compound  space group  case  method  D(E) averaged from about 0.4 eV below to about 0.4 eV above E_F [states/eV per atom]
V4InC2Sb  P-6m2  Zr substituting for V (site 2 of 2), 1 in 16  r²SCAN+SOC  0.703